Computed values

Q: What does hybrid DFT (HSE06) give for interstitial gallium near the interface between amorphous HfO2 and the underlying amorphous InGaZn4O7 (depth of 0.1 Å in amorphous HfO2 from interface 2, 5 O neighbor(s) in charge state +3, 5 O neighbor(s) in charge state +1) (remark: one site in one model; a metastable level; this method missed its lab check; includes rebonding)?
A: The ε_vert(+1→+2) − E_VBM(a-InGaZn4O7) is 1.55 eV, the ionic relaxation energy in charge state +2 after a vertical transition from charge state +1 is 0.56 eV and the mass-weighted distortion ΔQ (+2/+1) is 15.4 amu^½ Å.